Computed values

Q: What does LAK on r2SCAN geometries give for an O atom (bonded to 1 In and 2 Ga; 3.57 Å from the defect) at interstitial H (charge -1; as a hydroxyl; nearest metals Zn at 2.4 Å, Ga at 2.5 Å, Zn at 2.6 Å, Ga at 2.6 Å and In at 3.1 Å) in non-crystalline In–Ga–Zn oxide with [In]:[Ga]:[Zn] = 1:4:1 (remark: such values missed their lab check; a learned potential made the glass; metals trap two of the electrons, and in HSE06 such forms are almost never as stable as charge +1; includes a lasting rearrangement of the glass)?
A: The ¹⁷O NMR quadrupolar coupling parameter C_Q is 2.87 MHz.

Task: estimate the HISS result for Ti_B in BN (F-43m) (total magnetization (μB): 1 for q = 0, 2 for q = -1) (remark: such values missed their lab check).
Answer: vertical emission energy for radiative electron capture at charge state 0 0.34 eV, vertical optical transition energy for electron ionization at q = -1 1.37 eV, vertical luminescence energy for valence-band hole capture, initial defect charge -1 5.28 eV and E_abs for hole photoemission to the valence band from q = 0 (vertical) 6.31 eV

Q: What does PBEsol on HSE06 geometries give for La on Hf's site next to W on Hf's site in monoclinic HfO2 (P21/c) (charge -2, spin 3/2, about C1 symmetry)?
A: The total hafnium spin population is 0.21 electrons, the total lanthanum spin population is 0.02 electrons, the total oxygen spin population is 0.74 electrons and the total tungsten spin population is 2.03 electrons.

Task: estimate the DD-RSH-CAM result for B_P in ordered Ga0.25Al0.75P (P-43m) (chemically ordered alloy).
Answer: free-to-bound emission linewidth at room temperature (electron capture in charge state -1) 0.36 eV

Q: What does ωB97M-V/SMD//B3LYP-D4 give for the wet-etch step in which aqueous F⁻ together with NH4⁺ breaks the Si-Ge bond of SiH2(GeH3)-GeH3 (cluster model for SiGe) (reactants plus 3 explicit H2O, preformed etchant complex conc. 1 M, associative mechanism) (remark: this method missed its lab check; the change with temperature is unreliable; ωB97M-V's barriers for Ge and SiGe are far above those from measured etch rates)?
A: The Gibbs free energy barrier at 80 °C (largest rise from the reactants or any preceding minimum) is 95.9 kJ/mol and the base-10 logarithm of the per-bond Eyring rate in s⁻¹ at 80 °C and a pre-associated etchant concentration of 1 mol L⁻¹ is -1.3.

Task: estimate the LAK on r2SCAN geometries result for an O atom (bonded to 1 In and 2 Ga; 3.44 Å from the defect) at interstitial H (charge +1; as a hydroxyl; nearest metals Ga at 2.4 Å, Ga at 2.5 Å, In at 2.5 Å, Ga at 2.6 Å and In at 2.8 Å) in amorphous In-Ga oxide (In:Ga = 1:2) (remark: such values missed their lab check; a learned potential made the glass).
Answer: ¹⁷O NMR quadrupolar coupling parameter C_Q -4.79 MHz

Q: What does LAK on r2SCAN geometries give for an O atom (bonded to 2 In and 1 Ga; to 3 In and 1 Ga without the defect; 2.44 Å from the defect) at an O vacancy (charge 0; the missing O was bonded to 2 In, 1 Ga and 1 Zn; nearest metals Zn at 1.7 Å, Ga at 2.0 Å, In at 2.4 Å, In at 2.6 Å and Ga at 3.2 Å) in non-crystalline In–Ga–Zn oxide with [In]:[Ga]:[Zn] = 4:1:1 (remark: such values missed their lab check; a learned potential made the glass; the sign means little, as η is near 1)?
A: The ¹⁷O NMR quadrupolar coupling parameter C_Q is -3.20 MHz.

Task: estimate the HSE06 on r2SCAN geometries result for a Ga atom (bonded to 4 O; 2.03 Å from the defect) at an O vacancy (charge +2; the missing O was bonded to 2 Ga and 1 Zn; nearest metals Ga at 1.9 Å, Ga at 2.0 Å, Zn at 2.0 Å, Zn at 3.2 Å and Ga at 3.3 Å) in amorphous oxide of Ga and Zn in the atomic ratio 2:1 (remark: such values missed their lab check; a learned potential made the glass; includes a lasting rearrangement of the glass).
Answer: C_Q(⁷¹Ga) -18.3 MHz

Task: estimate the ωB97M-V without VV10//ωB97X-D3(BJ) result for gaseous Zn(dmp)2 (name: bis(3-dimethylaminopropyl)zinc).
Answer: molecular dipole moment 2.86 D

Q: What does r2SCAN+rVV10 give for Mn on Al sites at the coincidence-matched interface of bilayer graphene with Al3Sc(111) (preferred site, 1 solute/0.87 nm², 3:16 surface cells, twisted by 30°, graphene strained by 1.8% and 1.8% in plane) (remark: an idealized interface, with no sites tried inside the graphene)?
A: The r_min(Mn–Al) measured from the solute is 2.82 Å, the r_min(Mn–Sc) measured from the solute is 2.92 Å, the Q_Bader(Mn solute) is -0.37 e, the on-site moment of the Mn solute by Hirshfeld population analysis is 3.79 μB and the site volume of the Mn solute from Voronoi tessellation is 16.9 Å³.

Q: What does HSE06 ΔSCF on r2SCAN+rVV10 geometries give for an F atom (bonded to 2 Cu of the surface) of reacted NF3 (split into NO (with O from the slab, with no bond to the surface) and 3 × F (on Cu)) on clean (111)-oriented Cu2O surface (0.81 nm⁻² coverage) (remark: not checked against measurements; another termination may be more stable; the surface is metastable, as it has a lower form; includes a rearrangement of the slab; other products may be lower; less sure, as electrons probably drifted into a level that the hole pulls down)?
A: The F 1s core-electron binding energy shift (ΔCEBE) relative to F bound to N in an isolated NF3 molecule is -7.17 eV.

Task: estimate the r2SCAN result for the N_P-V_P complex in 3C-GaP (charge +3, Cs symmetry, local vibrational mode: the 2nd highest of 3).
Answer: fraction of the mode's kinetic energy localized on the defect's N atom 0.90 and angle between ⟨110⟩ and the displacement of the defect N atom 0 deg